At the r²SCAN+rVV10 level, CuGaBr4 (P-42c, No. 112) shows a distance to the next valence band of 0.00 eV.